Formula; Case; Theory; Remark; Result
TiN(111), with a full layer of O in the places of the next N, and H on one O in three, carrying the product of O-H* + MoO2Cl2 → O-MoO2Cl* + HCl; reaction MoO2Cl* + H2 → (MoO2Cl·H2)* (with its H-H bond parted), surface cell area 0.93 nm²; r2SCAN+rVV10; "not checked against measurements; includes a surface proton's move; other bonds change too"; activation energy E_a referenced to the adsorbed state 1.89 eV
clean Si(001)-2x1; "reaction AsH3(g) → AsH2* + H* (dissociative adsorption; AsH2 goes to the Ga atom and H to the Si atom) at the two atoms of one dimer (bare Si and bare Ga), 2.36 nm² supercell"; r2SCAN+rVV10; "this method missed its lab check on barriers; a lower path may exist; the adsorbed state is at another site"; E_a (relative to the adsorbed state) 0.95 eV
amorphous SiO2 slab with 4.1 Si-bound CH3 groups per nm² of surface; etch step (*O)2Si(CH3)2 + HCl(g) → (*O)2SiCl(CH3) + CH4(g) (HCl replacing CH3), site: Si, initial bonds: O 1.64 Å, O 1.65 Å, C 1.84 Å, C 1.85 Å, bond broken: 1.84 Å, cell area: 1.45 nm²; rev-vdW-DF2//r2SCAN+rVV10; "r2SCAN+rVV10 missed its lab check on barriers; may include the release of crowding strain; one patch of a glass that a learned potential made; one site of one small amorphous model"; "forward barrier from the adsorbed state 1.76 eV; E(TS) − E(separated reactants) 1.45 eV; backward barrier from the surface-bound products 2.95 eV"
clean molybdenum (110) surface; "reaction MoCl5 → MoCl4* + Cl* at a full inhibitor layer of acetone (bound by acetone → C3H5O* + ½ H2; 4.6 per nm²), surface cell area 1.54 nm²"; optB88-vdW//r2SCAN+rVV10; "not checked against measurements; from a constrained structure, not a true saddle; the adsorbed precursor is ionized, so this holds only at about one per cell; the inhibitors move aside, over an unknown barrier"; activation energy E_a referenced to the adsorbed state 0.46 eV
clean anatase TiO2(101) surface; etch step ClF3(g) → ClF2 (on 1 O) + F (on 1 Ti) (ClF3 breaking its Cl-F bond), cell area 1.16 nm²; r2SCAN+rVV10; "not checked against measurements; no saddle was found; the barrier from the intact adsorbed state is unknown"; kinetic barrier from the starting point of the reaction pathway 0.00 eV
pristine Ru(0001) surface; "reaction TiCl3* → TiCl2* + Cl* (further dissociation; following TiCl4 → TiCl3* + Cl*; the grafted Ti is bonded to three Ru of the surface), 1.01 nm² supercell"; r2SCAN+rVV10; "not checked against measurements; a higher saddle may lie on the way; the saddle covers only a later part of the step"; "reaction barrier referenced to the starting point of the path 0.16 eV; reverse barrier 0.25 eV; overall activation energy, largest rise from any state to a later one 0.16 eV"
a-HfO2 with an OH site density of 6.7 sites/nm²; reaction O-H* + RuCpEt(CO)2 → O-Ru(C5H5)(CO)2* + C2H6 (RuCpEt(CO)2 = dicarbonyl(cyclopentadienyl)(ethyl)ruthenium), surface cell area 1.19 nm²; r2SCAN+rVV10; "this method missed its lab check on barriers; one patch of a glass that a learned potential made"; "activation energy E_a referenced to the adsorbed state 1.77 eV; apparent barrier (transition state vs. separated reactants) 0.71 eV"
otherwise clean Si(001)-2×1; "reaction PH2* → PH* + H* (decomposition of an adsorbed fragment; the group's H moves to a surface Si atom that is two bonds from its site, and its P atom bonds to a surface Si atom that is two bonds from its site) at the two atoms of one dimer (Si-PH2 and Ge-H), 2.36 nm² cell"; r2SCAN+rVV10; "this method missed its lab check on barriers; a bare dimer is flat rather than buckled in some state; a spin crossing wasn't calculated; its electronic state is in doubt"; "forward activation energy 0.95 eV; reverse barrier 1.38 eV"
(2×1) Si(100) with Cl on every dimer atom, one each; "etch step (*Ge)2SiCl2 + Cl2(g) → (*Ge)SiCl3 + *GeCl (Cl2 breaking the Si-Ge back bond; once the site has reacted with 1 Cl2; Ge in place of two of the site's Si neighbours), 1.18 nm² supercell"; ωB97M-V//r2SCAN+rVV10; "r2SCAN+rVV10 missed its lab check on barriers; a lower path may exist; includes the strain of a crowded layer"; "activation energy E_a, referenced to the adsorbed state 0.61 eV; energy of the transition state relative to the isolated reactants 0.42 eV; reverse barrier 3.07 eV; overall energy barrier (largest energy rise from any state to any later state) 0.61 eV"
clean tungsten (110) surface; "reaction CH3S* → CH3* + S* at a full inhibitor layer of methanethiol (bound by MeSH → CH3S* + ½ H2; 8.1 per nm²), surface cell area 1.48 nm²"; RPBE//r2SCAN+rVV10; "r2SCAN+rVV10 missed its lab check on layers' densities and losses; a higher saddle may lie on the way; other bonds change too"; barrier height 1.03 eV
Cu2O(100) with 5.6 bridging OH per nm² (a model of copper's native oxide); reaction O-H* + Hf(MeCp)2Me(OMe) → O-Hf(MeCp)2(OMe)* + CH4 (Hf(MeCp)2Me(OMe) = methoxo(methyl)bis(methylcyclopentadienyl)hafnium), 1.43 nm² cell; rev-vdW-DF2//r2SCAN+rVV10; r2SCAN+rVV10 missed its lab check on barriers; "activation energy E_a referenced to the adsorbed state 0.99 eV; apparent barrier (transition state vs. separated reactants) 0.06 eV"
otherwise clean Si(001)-2×1, with one P atom just under the site; reaction Cl* + H* → HCl(g) (recombinative desorption) at the two atoms of one dimer (Si-Cl and Si-H), 2.36 nm² cell; rev-vdW-DF2//r2SCAN+rVV10; "r2SCAN+rVV10 missed its lab check on barriers; no saddle was found"; forward activation energy 2.66 eV
bare Ge(100)-p(2×2), buckled-dimer reconstruction; reaction HfCl4 → HfCl3* + Cl* (dissociative adsorption), 1.28 nm² supercell; RPBE//r2SCAN+rVV10; r2SCAN+rVV10 missed its lab check on barriers; "E_a (relative to the adsorbed state) 0.19 eV; apparent activation energy (TS relative to the separated reactants) 0.15 eV; reverse barrier 0.02 eV"
β-Si3N4(0001) with 6.0 NH2 and 6.0 NH per nm²; reaction N-H* + Si(nPr)(OMe)3 → N-Si(nPr)(OMe)2* + MeOH (first ligand exchange), 1.50 nm² cell; r2SCAN+rVV10; "this method missed its lab check on barriers; a higher saddle may lie on the way"; "E_a (relative to the adsorbed state) 1.12 eV; apparent activation energy (TS relative to the separated reactants) 0.36 eV; backward barrier from the adsorbed products 0.89 eV; overall energy barrier including desorption (largest rise from any state to a later one) 1.12 eV"
hydrogenated amorphous silicon nitride (a-SiN:H, 20 at.% H, Si44N62H26 supercell); reaction Si-H + H2S → Si-SH + H2 of one molecule with one Si-H bond, one representative scissile bond of 1.48 Å, first coordination shells: 2 H and 2 N around the attacked Si, 1 Si around the leaving H; r2SCAN+rVV10; "barely checked against measurements; the glass is a bond-switching model; other bonds change too; probably about 0.2 eV too low, to judge by coupled cluster on molecules; includes the molecule's move from another atom, where it may react more easily"; activation barrier ΔE‡ referenced to the molecule's most stable precursor state at the bond 1.09 eV
SnO2(110) (rutile, fluorinated, terminal F: 4.7 nm⁻², bridging F: 4.7 nm⁻²); etch step *SnF + HCl(g) → *SnF-Cl + H (on 1 F) (HCl splitting its H-Cl bond), 1.29 nm² supercell; r2SCAN+rVV10; "not checked against measurements; sensitive to the slab's thickness"; "activation energy E_a, referenced to the adsorbed state 1.09 eV; energy of the transition state relative to the isolated reactants 0.75 eV"
hydroxylated monoclinic ZrO2(-111), with 4.5 bridging OH per nm²; reaction O-H* + HfCl4 → O-HfCl3* + HCl (first ligand exchange), 1.33 nm² cell; rev-vdW-DF2//r2SCAN+rVV10; "r2SCAN+rVV10 missed its lab check on barriers; a more strongly bound state lies off this path"; E_a (relative to the adsorbed state) 0.85 eV
(001) CuCl2; ligand transfer Cl* + Zn(C2H5)2 → C2H5* + ZnCl(C2H5), which hands C2H5 to a top Cu atom (originally bonded to 4 Cl), 1.67 nm² supercell; HSE06-D3(BJ)//r2SCAN+rVV10; "r2SCAN+rVV10 missed its lab check on barriers; a barrierless path may exist; a higher saddle may lie on the way; a lower magnetic state may exist; a spin crossing wasn't calculated; its electronic state is in doubt"; "activation energy E_a, referenced to the adsorbed state 0.43 eV; backward barrier from the adsorbed product state 0.61 eV"
Rh(111) with 1.0 F per nm² on its terrace; etch step *RhF + *F → RhF2(g) (the Rh is an adatom, and takes F from the terrace), 0.99 nm² cell; RPBE//r2SCAN+rVV10; "not checked against measurements; a higher saddle may lie on the way; its electronic state is in doubt; r2SCAN+rVV10's magnetism here may be an artefact"; "barrier height 0.10 eV; backward barrier from the adsorbed product state 0.23 eV"
Ir(111), with a quarter layer of O in fcc hollows (2×2); reaction Pt(MeCp)Me3 → C9H15Pt* + H* (dissociative adsorption), 1.02 nm² cell; RPBE//r2SCAN+rVV10; r2SCAN+rVV10 missed its lab check on barriers; "E_a (relative to the adsorbed state) 0.83 eV; apparent activation energy (TS relative to the separated reactants) 1.09 eV; reverse barrier 0.30 eV; overall activation energy, largest rise from any state to a later one 1.09 eV"
alpha-AlF3 (01-12), 6-fold coordinated site; "ligand transfer F* + SiCl4 → Cl* + SiFCl3, which hands Cl to a top Al atom (originally bonded to 6 F; already with 1 Cl in place of as many F), 1.92 nm² supercell"; HSE06-D3(BJ)//r2SCAN+rVV10; r2SCAN+rVV10 missed its lab check on barriers; "activation energy E_a, referenced to the adsorbed state 1.85 eV; energy of the transition state relative to the isolated reactants 1.25 eV; backward barrier from the adsorbed product state 0.85 eV"
a-Al2O3 with an OH site density of 7.2 sites/nm²; "reaction [C2H3O2]* + Mo(C6H6)2 → [C2H3O2]Mo(C6H6)* + C6H6 at a full inhibitor layer of acetic acid (bound by AcOH + OH* → C2H3O2* + H2O; 5.4 per nm²), less one molecule per cell,, surface cell area 1.11 nm²"; rev-vdW-DF2//r2SCAN+rVV10; "not checked against measurements; a lower path may exist; from a constrained structure, not a true saddle; one patch of a glass that a learned potential made; the constraint may raise the top; the reference layer relaxed to a lower form; the slab has a lower form; the true top may be higher"; activation energy E_a referenced to the adsorbed state 2.34 eV
(110) MgF2; ligand transfer F* + HCl → Cl* + HF, which hands Cl to a top Mg atom (originally bonded to 5 F), 1.58 nm² supercell; RPBE//r2SCAN+rVV10; "r2SCAN+rVV10 missed its lab check on barriers; no saddle was found; the ligand ends on another atom"; activation energy E_a, referenced to the adsorbed state 0.85 eV
InF3(01-12); ligand transfer F* + SiCl2(CH3)2 → Cl* + SiFCl(CH3)2, which hands Cl to a top In atom (originally bonded to 6 F), 1.17 nm² cell; r2SCAN+rVV10; this method missed its lab check on barriers; "activation energy E_a, referenced to the adsorbed state 0.24 eV; energy of the transition state relative to the isolated reactants -0.28 eV; backward barrier from the adsorbed product state 0.95 eV; overall barrier including desorption (largest rise from any state to a later one) 0.44 eV"
hydroxyl-terminated hexagonal La2O3(0001) with a surface OH density of 10.0 nm⁻²; "reaction O-H* + O-HfCl3* → (O)2HfCl2* + HCl (later ligand exchange; following O-H* + HfCl4 → O-HfCl3* + HCl; the grafted Hf is bonded to one O and two OH of the surface), 1.20 nm² supercell"; rev-vdW-DF2//r2SCAN+rVV10; "r2SCAN+rVV10 missed its lab check on barriers; a lower path may exist; the saddle may be that of another motion"; "forward activation energy 1.59 eV; backward barrier from the adsorbed products 0.13 eV; overall energy barrier including desorption (largest rise from any state to a later one) 1.87 eV"
pristine Cu(110) surface; reaction SiMe3(NMe2) → SiMe3* + NMe2* (dissociative adsorption), 1.08 nm² supercell; r2SCAN+rVV10; "this method missed its lab check on barriers; a lower path may exist"; "E_a (relative to the adsorbed state) 1.49 eV; apparent activation energy (TS relative to the separated reactants) 0.19 eV; reverse barrier 1.32 eV; overall activation energy, largest rise from any state to a later one 1.49 eV"
boron-doped amorphous silica (4 B per 15 Si, Si30B8O72 supercell); reaction Si-O + HF → Si-F + H-O of one molecule with one Si-O bond, for the bond with the lowest-energy transition state found; r2SCAN on r2SCAN+rVV10 geometries; "barely checked against measurements; the glass is a bond-switching model; probably about 0.2 eV too low, to judge by coupled cluster on molecules"; activation barrier ΔE‡ referenced to the molecule's most stable precursor state at the bond 1.11 eV
W native oxide, modeled as a-WO3 with 4.1 OH/nm²; reaction O-H* + MoF6 → O-MoF5* + HF, surface cell area 1.46 nm²; HSE06-D3(BJ)//r2SCAN+rVV10; "r2SCAN+rVV10 missed its lab check on barriers; one patch of a glass that a learned potential made"; "activation energy E_a referenced to the adsorbed state 0.89 eV; apparent barrier (transition state vs. separated reactants) 0.44 eV"